{"formula": "CuAu-type InGaAs₂", "case": "zirconium incorporated on the gallium sublattice (Zr_Ga), an ordered alloy, in its lowest form at each charge", "xc": "DD-r2SCAN", "remark": "not checked against measurements", "lowest principal value of the elastic dipole (positive if it expands the crystal) (charge +1, Fermi level at the valence band top) [eV]": 3.0, "middle principal value of the elastic dipole (positive if it expands the crystal) (charge +1, Fermi level at the valence band top) [eV]": 7.4, "highest principal value of the elastic dipole (positive if it expands the crystal) (charge +1, Fermi level at the valence band top) [eV]": 7.4}
{"formula": "monolayer H-terminated Ge(110) (one H per top Ge atom) after uptake of a further 4.4 H atoms per nm²", "case": "removal of one surface atom as GeH4(g), 1.36 nm² cell", "xc": "rev-vdW-DF2//r2SCAN+rVV10", "remark": "not checked against measurements; a rebuilt layer, which a real surface needn't reach; an upper bound", "removal energy (at the easiest site found, with any ligands taken from the surface) [eV]": 0.57}
{"formula": "reaction Ir(hfac)(CO)2(g) + 5/2 N2H4(g) → Ir(s) + 2 CO2(g) + 5 HCN(g) + 6 HF(g)", "case": "hfac: hexafluoroacetylacetonate", "xc": "optB88-vdW//rev-vdW-DF2", "remark": "this method missed its lab check, putting depositions too far uphill", "electronic reaction energy [eV]": 0.91, "reaction free energy with each gas at 1 bar (200 °C) [eV]": -6.77, "reaction free energy with each gas at 1 bar (300 °C) [eV]": -8.20, "reaction free energy with each gas at 1 bar (400 °C) [eV]": -9.63}
{"formula": "interstitially incorporated Au in amorphous HfSiO₄", "case": "charge +3, mean over cells' lowest sites", "xc": "r2SCAN meta-GGA", "remark": "a learned potential made the glass", "Bader charge of Au [e]": 1.27, "net spin moment [μB]": 0.0}
{"formula": "amorphous InGaZnO_x (In/Ga/Zn molar ratio 1/4/1)", "case": "In atom (neighbours O at 2.04, 2.15, 2.18 and 2.18 Å; H at 1.80 Å; nearest metal Zn at 2.85 Å; 1.8 Å from the defect) at interstitial H (charge -1; as H on metal; nearest metals In at 1.8 Å, Ga at 2.2 Å, Ga at 2.5 Å, Ga at 2.7 Å and In at 2.8 Å)", "xc": "HSE06 ΔSCF on r2SCAN geometries", "remark": "not checked against measurements; a learned potential made the glass; usually not the lowest form at this charge; includes a lasting rearrangement of the glass; without the cell's charged background, about 0.2 eV higher per unit of positive charge", "core-level In 3d binding-energy shift (relative to its element's mean in the defect-free film) [eV]": -0.52}
{"formula": "α-cristobalite SiO2(101) with 4.9 single silanols per nm²", "case": "band of the wag of NH2 bonded to Hf (one mode per cell) at the reacting site after the step O-HfBr3* + NH3 → O-HfBr2(NH2)* + HBr (earlier: HfBr4 binds at O-H and loses Br as HBr), 1.6 nm² cell", "xc": "rev-vdW-DF2", "remark": "not checked against measurements; the product may have lower forms; less sure, as it couples to atoms that were held", "infrared intensity (per cell, field normal to the surface) [km/mol]": 27}
{"formula": "Sb₂Te₃", "case": "Sb recoil, tetradymite structure, bonded to 6 Te, 140-atom cell at 0 K, at r2SCAN+rVV10's lattice, kicked along [-0.38 -0.62 1 0.15], 31° from pointing at a bonded neighbour, on a line that passes 1.5 Å from the Te atom 2.6 Å ahead, one trajectory after a recoil of 7.57 eV", "xc": "PBEsol on r2SCAN geometries", "remark": "not checked against measurements", "energy stored in the relaxed damage [eV]": 0.99}
{"formula": "hydroxylated cubic bixbyite Y₂O₃(111) (3.1 bridging OH/nm²)", "case": "surface Y atom (bonded to 5 O, and to N of the adsorbate; 1.3 Å below the adsorbate-free surface's top heavy atom; one of 2 alike) beside the adsorbed product of the step O-H* + Ti(NMe2)4 → O-Ti(NMe2)3* + HNMe2, coverage 0.52 per nm²", "xc": "r2SCAN+rVV10", "remark": "the product may have lower forms", "shortest bond length Y-O [Å]": 2.19, "longest bond length Y-O [Å]": 2.33, "bond length Y-N (to the adsorbate) [Å]": 2.68}